Calculated properties

CuAlSb₄O₁₂ [P2/m] by DFT (PBE) -> ΔH_f -1.33 eV/atom